DFT results

compound & symmetry & functional & total energy minus that of the P4/nmm configuration in which 17% of pairs are unlike [meV/atom] \\
\hline
CoIr & P4/mmm & PET-OMat-S (machine-learned potential) & -16.45 \\